We ran PW91 on Ga2GeSiO7 in Cm (remark: doubtful: it includes the strain energy of another functional's geometry) and found that its formation energy is -2.0 eV atom⁻¹.